Computed values

LAK on r2SCAN geometries predicts that a Zn atom (bonded to 4 O at 1.90 to 2.17 Å) in a-InGaZnO4 at a low density of 4.75 g/cm³ (no defects, quench #2) (remark: such values missed their lab check; a learned potential made the glass) has an electric quadrupole interaction constant C_Q(⁶⁷Zn) of 24.5 MHz.